Computed values

trigonal NiAgPd2In2 (#156) by HSE06 -> DOS within ~0.2 eV of EF 0.330 states/eV per atom
Ca2AgBiS4 (P2/m), on the lattice of Ca2AgBiSe4 by PBEsol -> polycrystalline shear modulus in the Voigt-Reuss-Hill approximation 12.25 GPa, Young's modulus (Voigt–Reuss–Hill average) 33.13 GPa, Voigt-Reuss-Hill Poisson ratio ν_VRH 0.352, vL (polycrystal) 3.503 km/s, transverse elastic wave velocity in the polycrystal 1.674 km/s